Computed values

Ir2SbAsTe2 in Pm | HSE06 hybrid DFT | mixing energy relative to IrAsTe and IrSbTe in the Pmn21 structure 25.09 meV atom⁻¹